Simulation summary

hydroxylated m-ZrO2(-111), 4.5 bridging OH groups per nm², ordered monolayer of the silanetriol C12H28O3Si (O-H* + R-Si(OH)3 → O-Si(OH)2R* + H2O, R = dodecyl), surface density 2.25 molecules per nm², 1 in each cell by r2SCAN+rVV10 on rev-vdW-DF2 geometries (remark: not checked against measurements; the silanes aren't cross-linked; protons moved, so the layer isn't quite the equation's product; includes a rearrangement of the surface) => SAM formation energy per molecule vs the unfunctionalized surface and gas-phase precursor (negative if exothermic) -2.43 eV
Si(111) with every atop Si site capped by one H atom, ordered monolayer of the alkene C8H7F9 (Si-H* + R-CH=CH2 → Si-CH2CH2R*, R = 1H,1H,2H,2H-perfluorohexyl), surface density 2.61 molecules per nm², 1 in each cell by rev-vdW-DF2 (remark: not checked against measurements) => SAM formation energy per molecule vs the unfunctionalized surface and gas-phase precursor (negative if exothermic) -1.82 eV, reaction energy per unit area relative to the uncoated surface and gas-phase molecules (negative = favorable) -4.8 eV/nm²